DFT results

1. bare Ru(0001), reaction Ta(NtBu)(NMe2)3 → Ta(NtBu)(NMe2)2* + NMe2* (Ta(NtBu)(NMe2)3 = (tert-butylimido)tris(dimethylamido)tantalum), 1.01 nm² cell: r2SCAN+rVV10 (remark: crowded by its periodic images) Ta–N separation at the saddle point for the bond that breaks 3.17 Å, lower limit on the imaginary-mode wavenumber at the TS 54 1/cm
2. monoclinic zirconia, point defect V_{O}, O site, CN = 3 (Zr), d_avg = 2.09 Å, M = 1 μB (q = +1), 0 μB (q = 0), metastable at q = 0: HISS (remark: this method missed its lab check) ε(1+/0) − E_v 4.79 eV, E_c − ε(1+/0) 1.35 eV
3. OH-terminated α-cristobalite SiO2(101) bearing 4.9 single Si–OH groups per square nanometer, N atom (in H2MgN; bonded to 2 H and Mg) of the adsorbed product of the step O-Mg(C5H5)* + NH3 → O-Mg(NH2)* + CpH (earlier: MgCp2 binds at O-H and loses Cp as CpH), adsorption density 0.61 nm⁻²: HSE06 ΔSCF on r2SCAN+rVV10 geometries (remark: not checked against measurements; the product may have lower forms) N 1s XPS peak shift in binding energy, referenced to N with 3 bonded H neighbours in NH3 vapour -3.15 eV
4. reaction Ti(CH3CH(CH3)O)2(NH2)* → Ti(CH3CH(CH3)OH)(CH3CH(CH3)O)(NH)* on N/Ti-terminated TiN(100): RPBE//rev-vdW-DF2 (remark: this method puts whole depositions too far uphill) ΔE_rxn (species adsorbed separately) 1.44 eV